Computed values

trigonal In3Ni2 (#164), under biaxial strain of +2% in the (0001) plane, other dimensions fixed by PET-OMat-S (machine-learned potential) → energy relative to the unstrained structure 8.916 meV/atom, average in-plane stress (tensile positive) 3.722 GPa